Q: What does DFT (r2SCAN) give for the (110) surface of Fe2CoGa (space group F-43m)?
A: The meta-GGA (r2SCAN) adsorption energy for *O is -0.761 eV.